Computed values

* V segregated at the Σ9 (114)[1-10] symmetric tilt grain boundary in bcc Mo, solute on the Mo site 2.6 Å away from the interface plane, boundary area of 0.84 nm² per solute atom: r²SCAN (remark: this method missed its lab check) segregation energy relative to a substitutional site in bulk Mo (negative = favorable segregation) 0.10 eV
* Zn at the coincidence interface of Mo(110) with TiN(001), substituting on the most open Mo site, one solute atom per 0.84 nm², matched at 12:10 surface cells, rotated by 26.2°, TiN strained by -1.9% and -4.1%: r²SCAN (remark: not checked against measurements; an idealized interface, with no sites tried inside the TiN) segregation energy relative to a substitutional site in bulk Mo (negative = favorable segregation) -0.12 eV
* Cu impurity at the coincidence interface of (110)-oriented Mo and (0001)-oriented Ti, 1.05 nm² of interface per solute atom, supercell with 15:14 surface cells, rotation angle 0.4°, in-plane strains in Ti of 1.4% and -0.6%: RPBE (remark: not checked against measurements; an idealized interface, with no sites tried inside the Ti; the partner has distorted; may depend strongly on the coverage) E_seg,min (from a bulk Mo substitutional site, negative if bound) -1.23 eV
* Zr impurity at the coincidence interface of (110)-oriented Mo and (0001)-oriented Ru, 1.05 nm² of interface per solute atom, supercell with 15:16 surface cells, rotation angle 24.7°, in-plane strains in Ru of 3% and 0.9%: RPBE (remark: not checked against measurements; an idealized interface, with no sites tried inside the Ru) E_seg,min (from a bulk Mo substitutional site, negative if bound) -0.37 eV
* Sb-decorated Mo(110)–bcc Ta(110) coincidence interface, most strongly compressed Mo site, area per solute 0.63 nm², surface cells matched 9:8, θ = 19.5°, ε(Ta) = 1.1% and 1.1%: r²SCAN (remark: not checked against measurements; an idealized interface, with no sites tried inside the Ta; an atom of the conductor has entered the other material) segregation energy relative to a substitutional site in bulk Mo (negative = favorable segregation) 0.01 eV
* Pd at the Mo/β-Si3N4 coincidence phase boundary, (110) plane of Mo against (0001) plane of β-Si3N4, substitutional on Mo (1.2 Å from the interface plane, one solute per 1.05 nm²), 15:2 commensurate cells, misorientation 19.5°, Si3N4 strains 3.6% and 1.5%: r²SCAN (remark: not checked against measurements; an idealized interface, with no sites tried inside the Si3N4) segregation energy relative to a substitutional site in bulk Mo (negative = favorable segregation) -1.78 eV